{"formula": "tetragonal AgCuZnSiS₄", "sg": "No. 82", "xc": "SOGGA11", "remark": "doubtful", "directionally averaged hole effective mass (harmonic mean) [m0]": 0.566}
{"formula": "triclinic SrBO₃", "sg": "No. 1", "xc": "DFT-PBEsol", "remark": "doubtful", "directionally averaged hole effective mass (harmonic mean) [m0]": 3.082}
{"formula": "rhombohedral InGa₄Al₂As₇", "sg": "No. 160", "xc": "DFT (r2SCAN)", "directionally averaged hole effective mass (harmonic mean) [m0]": 0.212}
{"formula": "monoclinic Li₂TlRhO₄", "sg": "No. 10", "xc": "DFT-PBEsol", "directionally averaged hole effective mass (harmonic mean) [m0]": 0.992, "arithmetic mean of the Voigt and Reuss shear moduli [GPa]": 35.05, "polycrystalline Young's modulus (Hill) [GPa]": 93.50, "Poisson's ratio (Voigt–Reuss–Hill average)": 0.334, "polycrystalline longitudinal elastic wave velocity vl [km s⁻¹]": 4.337}
{"formula": "trigonal KScCdF₆", "sg": "No. 149", "xc": "mBEEF", "remark": "doubtful", "directionally averaged hole effective mass (harmonic mean) [m0]": 7.785}
{"formula": "tetragonal LaAuOSe", "sg": "No. 129", "xc": "r²SCAN+D3(BJ)", "directionally averaged hole effective mass (harmonic mean) [m0]": 0.443}
{"formula": "trigonal MgZn₃S₃Te", "sg": "No. 156", "xc": "r²SCAN+D4", "directionally averaged hole effective mass (harmonic mean) [m0]": 0.429}
{"formula": "CsKH2I4", "sg": "I422", "xc": "r²SCAN+SOC", "directionally averaged hole effective mass (harmonic mean) [m0]": 0.772}
{"formula": "monoclinic CsRbThSnS₄", "sg": "No. 10", "xc": "r²SCAN+SOC", "directionally averaged hole effective mass (harmonic mean) [m0]": 0.588}
{"formula": "Fr2KIBr2", "sg": "C2/m", "xc": "r²SCAN+D3(BJ)", "remark": "doubtful", "directionally averaged hole effective mass (harmonic mean) [m0]": 1.979}
{"formula": "RbKAuSb", "sg": "P21/m", "xc": "DFT (r2SCAN)", "remark": "doubtful", "directionally averaged hole effective mass (harmonic mean) [m0]": 1.635}
{"formula": "monoclinic Cs₂Li₂ThO₄", "sg": "No. 12", "xc": "hybrid DFT (HSE06)", "remark": "doubtful", "directionally averaged hole effective mass (harmonic mean) [m0]": 2.562}
{"formula": "rhombohedral HgAl₄As₄Se", "sg": "No. 160", "xc": "SCAN+rVV10", "directionally averaged hole effective mass (harmonic mean) [m0]": 0.322}
{"formula": "RbTlO", "sg": "R3m", "xc": "DFT-PBEsol", "directionally averaged hole effective mass (harmonic mean) [m0]": 1.830, "arithmetic mean of the Voigt and Reuss shear moduli [GPa]": 13.84, "polycrystalline Young's modulus (Hill) [GPa]": 35.66, "C11 [GPa]": 50.10, "C12 [GPa]": 21.96}
{"formula": "tetragonal Ba₄SbSe₂Br", "sg": "No. 139", "xc": "optB88-vdW", "directionally averaged hole effective mass (harmonic mean) [m0]": 0.308, "arithmetic mean of the Voigt and Reuss shear moduli [GPa]": 19.31, "polycrystalline Young's modulus (Hill) [GPa]": 48.03, "C11 [GPa]": 79.03, "C12 [GPa]": 8.38, "C13 [GPa]": 8.75}
{"formula": "Rb2ZnI3Cl", "sg": "Immm", "xc": "DFT (r2SCAN)", "remark": "doubtful", "directionally averaged hole effective mass (harmonic mean) [m0]": 1.996}